First-principles data

cleavage of CH$_3$OH* into CH$_3$* and OH* on PtSi(011) terminated by Si (axis convention b < a < c); rev-vdW-DF2 (remark: this method missed its lab check); E$_{TS}$ − E$_{IS}$, with the adsorbed reactant as initial state 0.80 eV; transition-state energy referenced to the vapour-phase reactant -0.01 eV
reaction C5H6* → C5H5* + H* on the Si-terminated NiSi$_2$(111) surface; optB88-vdW//rev-vdW-DF2 (remark: the same calculation in rev-vdW-DF2 missed its lab check); E$_{TS}$ − E$_{IS}$, with the adsorbed reactant as initial state 1.27 eV; transition-state energy referenced to the vapour-phase reactant -0.22 eV
the reaction CH3O* → CH3* + O* on Mo(321); rev-vdW-DF2 (remark: this method missed its lab check); E$_{TS}$ − E$_{IS}$, with the adsorbed reactant as initial state 1.31 eV
the reaction cyclo[CCHCHCHCH]* → cyclo[CCCHCHCH]* + H* on Al-terminated Al3Ta(110); optB88-vdW//rev-vdW-DF2 (remark: the same calculation in rev-vdW-DF2 missed its lab check); E$_{TS}$ − E$_{IS}$, with the adsorbed reactant as initial state 1.27 eV
bond-breaking step that turns adsorbed H$_2$O into adsorbed OH plus hydrogen adatom on N/Ti-terminated TiN(100); optB88-vdW//rev-vdW-DF2 (remark: the same calculation in rev-vdW-DF2 missed its lab check); E$_{TS}$ − E$_{IS}$, with the adsorbed reactant as initial state 0.43 eV; transition-state energy referenced to the vapour-phase reactant -0.21 eV
reaction Rh(acac)(CO)* → Rh(acac)* + CO* on Rh(111), acac: acetylacetonate; r2SCAN+rVV10//rev-vdW-DF2 (remark: the same calculation in rev-vdW-DF2 missed its lab check; the slab's lower magnetic state isn't used); E$_{TS}$ − E$_{IS}$, with the adsorbed reactant as initial state 0.57 eV
the reaction Ir(chd)* → Ir* + chd* on Ir(211), chd: 1,3-cyclohexadiene; optB88-vdW//rev-vdW-DF2 (remark: the same calculation in rev-vdW-DF2 missed its lab check; the barrier may be far too high, as the path may not begin at the reactant's lowest pose; DFT didn't follow the whole path); E$_{TS}$ − E$_{IS}$, with the adsorbed reactant as initial state 0.80 eV
fragmentation of adsorbed Ru(CO)$_4$ into Ru(CO)$_3$ and CO adspecies on Al-terminated RuAl(100); RPBE//rev-vdW-DF2 (remark: it probably has a faster way to split); E$_{TS}$ − E$_{IS}$, with the adsorbed reactant as initial state 0.03 eV; transition-state energy referenced to the vapour-phase reactant -1.94 eV
the reaction CH3OH* → CH3O* + H* on Ru(10-11); rev-vdW-DF2 (remark: this method missed its lab check); E$_{TS}$ − E$_{IS}$, with the adsorbed reactant as initial state 0.48 eV; transition-state energy referenced to the vapour-phase reactant -0.34 eV
dissociation of adsorbed SiCl$_3$F into SiCl$_2$F* and Cl* on Si-terminated Mo$_3$Si(110); RPBE//rev-vdW-DF2 (remark: DFT didn't follow the whole path; the reactant is unbound in this method, so this means little); E$_{TS}$ − E$_{IS}$, with the adsorbed reactant as initial state 0.57 eV
dissociation of adsorbed CH$_2$CC into CHCC* and H* on Si-terminated NbSi$_2$(10-12); rev-vdW-DF2 (remark: this method missed its lab check); E$_{TS}$ − E$_{IS}$, with the adsorbed reactant as initial state 0.82 eV
*MoO(HCl)NCl → *MoONCl + *HCl on β-Mo$_2$N(001) (Mo/N-terminated); r2SCAN+rVV10//rev-vdW-DF2 (remark: the same calculation in rev-vdW-DF2 missed its lab check; a bond is so stretched that an adsorbate may be little more than its pieces); E$_{TS}$ − E$_{IS}$, with the adsorbed reactant as initial state 0.41 eV
the reaction Ir(PF3)3* → Ir(PF3)2* + PF3* on Si-terminated IrSi(011) (axes b < a < c); RPBE//rev-vdW-DF2 (remark: the saddle has no imaginary mode on a rigid slab); E$_{TS}$ − E$_{IS}$, with the adsorbed reactant as initial state 0.78 eV
the reaction CHCHC* → C2H2* + C* on Si-terminated hexagonal MoSi2(10-11); rev-vdW-DF2 (remark: this method missed its lab check; the saddle has no imaginary mode on a rigid slab; the barrier may be too low, as DFT didn't follow the whole path); E$_{TS}$ − E$_{IS}$, with the adsorbed reactant as initial state 1.75 eV
the reaction SiBrCl2* → SiCl2* + Br* on Si-terminated C49-TiSi2(021) (axes a < c < b); r2SCAN+rVV10//rev-vdW-DF2 (remark: the same calculation in rev-vdW-DF2 missed its lab check); E$_{TS}$ − E$_{IS}$, with the adsorbed reactant as initial state 0.50 eV
dissociation of adsorbed Al(CH$_3$)$_2$F into Al(CH$_3$)$_2$* and F* on Al-terminated Al$_3$Ti(110); r2SCAN+rVV10//rev-vdW-DF2 (remark: the same calculation in rev-vdW-DF2 missed its lab check; further bonds break past the saddle); E$_{TS}$ − E$_{IS}$, with the adsorbed reactant as initial state 0.73 eV; transition-state energy referenced to the vapour-phase reactant -0.82 eV
splitting of adsorbed Ta(NH$_3$)I$_2$ into adsorbed Ta(NH$_2$)I$_2$ and one hydrogen adatom on the nitrogen-terminated (10-11) plane of epsilon-phase TaN; r2SCAN+rVV10//rev-vdW-DF2 (remark: the same calculation in rev-vdW-DF2 missed its lab check; the barrier may be too low, as DFT didn't follow the whole path; the barrier may be far too high, as the path may not begin at the reactant's lowest pose); E$_{TS}$ − E$_{IS}$, with the adsorbed reactant as initial state 1.27 eV
the reaction C2H2* → 2 CH* on Ni-terminated δ-Ni2Si(100) (axes b < a < c); rev-vdW-DF2 (remark: this method missed its lab check; the saddle has no imaginary mode on a rigid slab; the surface itself rearranges; the barrier may be too low, as DFT didn't follow the whole path); E$_{TS}$ − E$_{IS}$, with the adsorbed reactant as initial state 1.61 eV; transition-state energy referenced to the vapour-phase reactant -0.47 eV
dissociation of adsorbed SiCl$_2$F$_2$ into SiClF$_2$* and Cl* on Si-terminated TaSi$_2$(10-12); RPBE//rev-vdW-DF2 (remark: the reactant is unbound in this method, so this means little); E$_{TS}$ − E$_{IS}$, with the adsorbed reactant as initial state 0.93 eV
bond-breaking step that turns adsorbed SiH$_3$ into adsorbed SiH$_2$ plus hydrogen adatom on Co/Si-terminated CoSi$_2$(110); r2SCAN+rVV10//rev-vdW-DF2 (remark: the same calculation in rev-vdW-DF2 missed its lab check); E$_{TS}$ − E$_{IS}$, with the adsorbed reactant as initial state 0.16 eV
reaction Al(EtCp)Cl* → Al(EtCp)* + Cl* on Al/Ir-terminated IrAl(110); RPBE//rev-vdW-DF2; E$_{TS}$ − E$_{IS}$, with the adsorbed reactant as initial state 1.52 eV
reaction Si2* → 2 Si* on Si-terminated MnP-type RhSi(011) (axes b < a < c); r2SCAN+rVV10//rev-vdW-DF2 (remark: the same calculation in rev-vdW-DF2 missed its lab check); E$_{TS}$ − E$_{IS}$, with the adsorbed reactant as initial state 0.12 eV
the reaction CH2OH* → CH2* + OH* on Si/Ti-terminated Ti5Si3(0001); rev-vdW-DF2 (remark: this method missed its lab check; the program warned about an electronic state); E$_{TS}$ − E$_{IS}$, with the adsorbed reactant as initial state 0.13 eV
reaction Cu(iPr-amd)* → Cu(CH3CH(CH2)NC(CH3)NCH(CH3)CH3)* + H* on Al-terminated θ-CuAl2(001) precovered with 15.9 Al per nm², 1.83 nm² cell, iPr-amd: N,N'-diisopropylacetamidinate; r2SCAN+rVV10//rev-vdW-DF2 (remark: the same calculation in rev-vdW-DF2 missed its lab check on clean surfaces' barriers); E$_{TS}$ − E$_{IS}$, with the adsorbed reactant as initial state 1.94 eV; transition-state energy referenced to the vapour-phase reactant -3.24 eV